[r2SCAN on HSE06 geometries] 4H-silicon carbide, pair made of a boron dopant on a silicon site and carbon on the silicon site, 4H polytype, charge 0, spin 1/2, on the quasi-cubic site of Si and the quasi-cubic site of Si, about C1 symmetry, nucleus: C with 4 Si at 1.88 to 1.90 Å, 2.94 Å from the atom with the most spin (remark: in a test radical the isotropic part was over 25% off the all-electron value): ¹³C isotropic hyperfine parameter a_iso = 17.2 MHz, b(¹³C) (where A∥ = a + 2b) = 5.27 MHz
[DD-PBE0 on HSE06 geometries] C (space group Fd-3m), Li on C's site, charge 0, spin 3/2, about C3v symmetry, nucleus: C with 4 C at 1.48 to 1.55 Å, 1.48 Å from the atom with the most spin, mean of 3 alike: ¹³C isotropic hyperfine parameter a_iso = -5.57 MHz, b(¹³C) (where A∥ = a + 2b) = 0.99 MHz, net spin within the atom's Voronoi cell = 0.009 electrons